Task: estimate the ωB97X-D3(BJ) result for the prereaction complex for the ligand exchange Ta(CH3)2F3(g) + Al(CH3)3(g) → Ta(CH3)3F2(g) + Al(CH3)2F(g) (singlet spin state).
Answer: Ta–F separation for the bond that undergoes scission in the reaction 1.96 Å, Mayer bond order of the Ta–F bond broken in the reaction 0.72, Al–C separation for the bond that undergoes scission in the reaction 1.98 Å, Mayer bond order of the Al–C bond broken in the reaction 1.02, separation of the tantalum and carbon atoms between which the reaction forms a bond 3.93 Å and Ta-C MBO (bond formed on reaction) 0.03